Ti₂Fe₁₂Ni₉Si₆ [Fm3̄m] by PBE → calculated gap between occupied and unoccupied bands at the sampled k-points (may overestimate the band gap, reported as 0 below 0.1 eV) 0.00 eV